First-principles data

Compound  Space group  Method  Remark  Net magnetic moment [μB per atom]
KMn2Be2As3  P4mm  DFT-r2SCAN  -  0.0
CsHoTe2  R-3m  DFT-PBE  4f moments left out  0.0
Cs4Au2O  I-42m  r²SCAN+rVV10  -  0.0
ZnAlAsTe  Pmn21  r²SCANh  -  0.0
ZrAuGa  F-43m  r²SCANh  -  0.0
MgBeI4  I-42m  r²SCAN+rVV10  -  0.0
LaFePt4  Cmmm  DFT-r2SCAN  -  0.6
VO  Pbcm  r²SCAN+U  -  0.0
MnNi2Pt  I4/mmm  DFT-r2SCAN  -  1.4
Cd3GaSb3  P212121  r²SCAN+rVV10  -  0.0
PbGa2O4  Ama2  r²SCAN+rVV10  -  0.0
PbHfBr6  P-31c  r²SCAN+rVV10  -  0.0
Ti2SnN  P63/mmc  DFT-r2SCAN  -  0.0
K3CeF6  P21/c  r²SCAN+U  the magnetic order is undecided  0.1
Ca3Mn2Ni7  R-3m  DFT-r2SCAN  -  0.8
Bi3O4Cl  C2/c  r²SCAN+rVV10  -  0.0
MgCl2  Cmce  vdW-DF-cx  -  0.0
TiTaGaC  R3m  DFT-r2SCAN  -  0.0
YCr2Si2C  P4/mmm  DFT-r2SCAN  -  0.0
NpRu2Si2  I4/mmm  DFT-PBE  -  0.7
TlCrOF2  P4/mmm  DFT-r2SCAN  -  0.0
MnNi2Be2  I4mm  r²SCAN+rVV10  -  0.0
TiCuBe12  Fm-3c  r²SCAN+rVV10  -  0.0
Cu2MnO3  Cmc21  DFT-r2SCAN  -  0.5